formula  space group  method  bulk modulus B [GPa]
Ca$_2$Pd$_3$Bi  No. 166  r2SCAN  84
ordered MgSe$_{0.5}$S$_{0.5}$  No. 115  r2SCAN  54
BaFe$_2$(P$_2$O$_7$)$_2$  No. 15  r2SCAN+U  63
YAg8Zn4  I4/mmm  r2SCAN  100
Cu$_3$Si  No. 65  r2SCAN  159
ZrAgGa  P-62m  r2SCAN  124
C$_{30}$H$_{24}$CoN$_8$O$_{10}$  No. 2  r2SCAN+rVV10  29
RbVO$_2$(SO$_4$)  No. 19  r2SCAN  27
Ca2MnNbO6  P21/m  r2SCAN+U  157
BaPdIn  No. 12  r2SCAN  32
Y$_2$Ni$_2$GeSi  No. 187  r2SCAN  106
Ca$_3$LaP$_3$  No. 198  r2SCAN  54